Calculated properties

B1 ZnO was studied in DFT (PBE), where its unit-cell parameter a equals 4.338 angstrom, its volumetric mass density equals 6.620 g/cm3, its average nearest-neighbor distance equals 2.169 angstrom, its distance from zinc to the closest atom in its first coordination shell equals 2.169 angstrom and its maximum distance from Zn to its first-shell neighbors equals 2.169 angstrom. In experiments on it, a = 4.28 Å (rock salt, high-pressure allotrope) and the density is 6.91 g/cm³ (rock salt).
VMnNP (Cc, no. 9) (biaxially strained by +0.8% in the (001) plane) was studied in DFT (PBEsol), where its unit-cell parameter a equals 6.553 angstrom, its cell length b equals 10.20 angstrom, its c equals 5.206 angstrom, its volumetric mass density equals 5.761 g/cm3, its average nearest-neighbor distance equals 1.992 angstrom and its distance from vanadium to the closest atom in its first coordination shell equals 1.969 angstrom.